DFT results

tetragonal hafnium zirconium nickel antimonide Hf2ZrNi4Sb4 (I-42m) was studied in r2SCAN, where its convex hull distance ΔE_hull equals 0.0 meV atom⁻¹, its atomisation energy per atom equals 4.98 eV per atom, its ρ equals 8.88 g/cc and its formation enthalpy with spin-orbit coupling equals -0.688 eV per atom.